Calculated properties

## Au2ScF5 (Immm), at 6 GPa
HSE06 results
computed smallest valence-to-conduction band gap at the same k-point: 1.690 eV

## AsAuO2 (P21/m)
r2SCAN results
atomic volume: 15.7 A^3/atom

## CGeSiSn (Cc), at 2.5 GPa
LDA results
atomic volume: 17.0 A^3/atom

## HfMoS2Te2 (P3m1)
vdW-DF results
electronic density of states near the Fermi level (within about 0.2 eV): 0.321 states/eV per atom

## Ba2Pd6Sn3Sr (C2/m)
PBEsol results
incompressibility: 60 GPa

## LaRhP (I41md)
r2SCAN+SOC results
atomic volume: 20.5 A^3/atom

## BrSi2 (R-3m), at the lattice parameters of Si2Cl
HSE06 results
computed energy band gap: 1.61 eV

## Cu2Hf (P6/mmm), (0001) plane strained biaxially by +1.5%
SG4 results
electronic density of states near the Fermi level (within about 0.2 eV): 0.532 states/eV per atom
Fermi velocity averaged over the Fermi surface: 4.444 10⁵ m/s
avg. in-plane stress (+ = tension): 3.306 GPa

## wurtzite AlSb (P63mc), -0.75% biaxial strain in the (0001) plane
PET-OMAD-S (machine-learned potential) results
total energy per atom referenced to zero strain: 1.091 meV per atom
avg. in-plane stress (+ = tension): -0.800 GPa

## 21R-carborundum, +1.2% uniaxial strain parallel to [1-100]
HSE06 results
computed smallest valence-to-conduction band gap at the same k-point: 3.906 eV
measured: unstrained SiC (cubic, F-43m): smallest direct gap = 6.0 eV (300 K)

## ordered In0.2Ga0.4Al0.4As (I-4m2)
PET-MAD-S 1.6 (machine-learned potential) results
lowest zone-center optical phonon frequency (negative if imaginary): 53.92 cm⁻¹

## B3InN4 (Cm), (001) plane strained biaxially by -0.5%
AM05 results
computed energy band gap: 0.51 eV